[r2SCAN meta-GGA] H-doped anatase TiO2 (I41/amd) with 1.56% of the O sites substituted (9.1×10²⁰ cm⁻³), neutral dopants in a periodic supercell, undoped r2SCAN lattice parameters, without SOC (remark: not checked against measurements): free electrons per dopant = 1
[r²SCAN-D4/SMD//B3LYP-D4 with no outer waters and a literature proton hydration energy] [Ce(C2H7O7P2)(H2O)6]²⁺(aq) ⇌ [Ce(C2H6O7P2)(H2O)6]⁺(aq) + H⁺(aq), ligand, in any protonation state: 1-hydroxyethane-1,1-diphosphonate (remark: the same calculation in ωB97M-V/SMD missed its lab check; the method's mean absolute error on like measurements is 4.0 log units; Ce's f orbital was held fixed, which can move it by several kJ/mol): ionisation constant pKa at 25 °C = -1.2
[RPBE on r²SCAN geometries] orthorhombic Mo2C (Pbcn), Si impurity, chemical potentials bounded by the elemental phases or spontaneous vacancy formation, competing compounds not considered (remark: the same calculation in r2SCAN missed its lab check): Q (V_Mo mechanism, equilibrium, Mo-rich, from the most stable site) = 4.57 eV, equilibrium activation energy for diffusion by the Mo vacancy mechanism, relative to its most stable site (C-rich limit) = 4.29 eV
[PBEsol with a finer k-mesh on r²SCAN+rVV10 geometries] a shorted capacitor of wurtzite Al0.67Sc0.33N (0001) between Ti-ended TiN(111) electrodes, 8 cation planes thick, ordered alloy with zigzag chains of the rarer cation, rock-salt TiN strained to fit the film, abrupt single-domain model, polarized from bottom to top, with one added H atom in the layer of cation plane 3 from the bottom, one per 55 Å², neutral cell (remark: not checked against measurements; the electrode is strained by up to 5.6%): formation energy of the inserted hydrogen atom relative to H2 at 0 K, uncorrected = 1.42 eV